First-principles data

ScNi₆Si₆ (P6/mmm) / r2SCAN / unscreened plasma energy of the conduction electrons 3.31 eV / lowest bare plasma energy over all polarisations 2.84 eV / lowest plasmon frequency 20.04 eV / solar energy absorption of an opaque layer 47 % / daylight transmission at 10 nm thickness 27 % / width of the hyperbolic region 0.00 eV
La3Ir2B2N3 (I4/mmm) / r2SCAN / unscreened plasma energy of the conduction electrons 3.23 eV / lowest bare plasma energy over all polarisations 2.52 eV / lowest plasmon frequency 11.83 eV / solar energy absorption of an opaque layer 62 % / daylight transmission at 10 nm thickness 42 % / width of the hyperbolic region 0.00 eV